Simulation summary

Compound & System & Method & Result \\
\hline
fragmentation of surface-bound Mo((CH3)3CN)2 into the adsorbates Mo((CH3)3CN) and (CH3)3CN on the molybdenum (321) face & - & harmonic transition-state theory on RPBE//rev-vdW-DF2 & log10 of the forward rate constant in s⁻¹ at 200 °C 7.4; log10 of the forward rate constant in s⁻¹ at 300 °C 8.4; log10 of the forward rate constant in s⁻¹ at 400 °C 9.1; log10 of the reverse rate coefficient in s⁻¹ per surface site at 300 °C, for unit coverages of the reacting species 3.7 \\
reaction PhEt* + O* → cyclo[C(CH2CH2)CHCHCHCHCH]* + OH* on Ru(10-15) & PhEt: ethylbenzene & harmonic transition-state theory on RPBE//rev-vdW-DF2 & log10 of the site-normalized forward rate constant in s⁻¹ at unit coverages, 200 °C -4.5; log10 of the site-normalized forward rate constant in s⁻¹ at unit coverages, 300 °C -1.6; log10 of the site-normalized forward rate constant in s⁻¹ at unit coverages, 400 °C 0.4; log10 of the reverse rate coefficient in s⁻¹ per surface site at 300 °C, for unit coverages of the reacting species -1.1 \\